Computed values

compound	space group	case	functional	remark	energy of substitution [eV]
Cd7Se3Te4	P1	As substituting for Te (site 2 of 4), 1 in 8	HSE06	doubtful: it includes the strain energy of another functional's geometry	1.86
Pb2CdSeTe2	P-3m1	As_Te, 1 of 8 replaced	PBEsol	doubtful	1.29
MgNiO2	Pmmm	N substituting for O (next to 4 Mg and 2 Ni), 1 in 24	PBEsol	-	4.44
Pt2CuAl	P4/mmm	Ca_Pt, 1 of 16 replaced	GAM	-	2.33
GeSiC3	R-3m	Al_Si, 1 of 8 replaced	PBEsol	-	0.82
CoSn2	I4/mcm	Ti_Co, 1 of 8 replaced	HSE06	-	-0.71
C15 NbCo2	Fd-3m	Ag substituting for Co, 1 in 16	PBEsol	-	1.94
IrPtSi4	Fddd	Ga_Si, 1 of 16 replaced	r2SCAN	-	-0.05
Bi4STe5	P1	Sn substituting for Bi (site 4 of 4), 1 in 12	r2SCAN+D3(BJ)	doubtful	0.22
Ca2Cu7Al3	P2/m	In_Al (next to 2 Al and 6 Cu), 1 of 6 replaced	HSE06	doubtful: it includes the strain energy of another functional's geometry	0.30
SrPt4P6	C2/c	Y_Sr, 1 of 4 replaced	optPBE-vdW	-	0.03
Zr2Pd4ZnAl	P-3m1	Co substituting for Pd (next to 4 Pd, 3 Zn and 4 Zr), 1 in 16	HSE06	-	1.86
SrRu2O6	P-31m	N substituting for O, 1 in 18	HSE06	doubtful: it includes the strain energy of another functional's geometry	3.47
trigonal Al₄In₂N₅As	P3m1	erbium-for-indium substitution (site 2 of 2), 1/8 substitution	PBEsol	-	-2.69
ZrTiTe3	P-1	Br_Te (4-fold site), 1 of 18 replaced	MS1	doubtful: it includes the strain energy of another functional's geometry	0.17
HfTaN2	P-3m1	Sn substituting for Hf, 1 in 9	PBEsol	-	4.10
Zr5Sb3As	P63/mcm	Pb_Sb, 1 of 12 replaced	PET-OMat-S (machine-learned potential)	-	0.77
rock-salt InAs	Fm-3m	Hg substituting for In, 1 in 16	PBEsol	-	0.55
MgZrRhCu	F-43m	Hf_Zr, 1 of 8 replaced	PBEsol	-	-0.08
MgAu8Al2	P-1	Hg_Al, 1 of 6 replaced	r2SCAN+SOC	doubtful: it includes the strain energy of another functional's geometry	1.35
NaAu3TiTe4	P-43m	As substituting for Te, 1 in 16	PET-OMat-S (machine-learned potential)	-	0.46
In2Ga2AsSb3	Pm	Te substituting for Sb (site 3 of 3), 1 in 12	r2SCAN	-	0.08
Ba3Ga2Si2	C2/m	Ge_Si, 1 of 10 replaced	PET-OMat-S (machine-learned potential)	-	-0.40
Nb2VAu2	I4/mmm	Mn substituting for V, 1 in 5	r2SCAN	-	0.72
Ti4N3	Cmmm	Mo substituting for Ti (5-fold site), 1 in 16	PBEsol	-	2.46
L12 FePd3	-	Ru_Fe, 1 of 8 replaced	r2SCAN	doubtful: it includes the strain energy of another functional's geometry	1.05
Sn2Si2Ge3	Cm	In_Sn (site 2 of 4), 1 of 12 replaced	r2SCAN	-	0.20
Au2Sn2Sb	Cmc21	Cd substituting for Sn (next to 3 Au and 1 Sb), 1 in 12	LDA	doubtful: it includes the strain energy of another functional's geometry	0.11
Ba2TiRuO6	Cmmm	La substituting for Ba, 1 in 6	vdW-DF-C09	doubtful: it includes the strain energy of another functional's geometry	-1.59
orthorhombic LaGaO3	Pnma	Nb substituting for La, 1 in 8	PBEsol	-	6.21
anti-ThCr2Si2-type La2BiO2	-	Ta_Bi, 1 of 5 replaced	PBEsol	-	5.48
Mg2Rh9Zn	P4/mmm	Cu_Rh (site 1 of 4), 1 of 36 replaced	r2SCAN+D3(BJ)	-	0.12